Calculations on Ca2ZnSi (space group Amm2) with r²SCAN yield a density ρ of 2.87 g/cm³, a ΔE vs. competing phases of 51 meV atom⁻¹, an atomisation energy per atom of 3.01 eV atom⁻¹ and a N(EF) of 0.40 per eV per atom.